Simulation summary

Task: estimate the HSE06-D3(BJ) on r²SCAN+rVV10 geometries result for one Cl2 molecule on free-standing monolayer h-BN with a ten-atom hole (two fused rings) whose 8 rim atoms each carry one H (the relaxed defect's two sides differ, and one is called the upper, in its physisorption well on the upper side) (remark: the molecule can also react with the sheet).
Answer: theoretical E_LUMO − E_HOMO at Γ (94 sheet atoms per periodic cell) 3.59 eV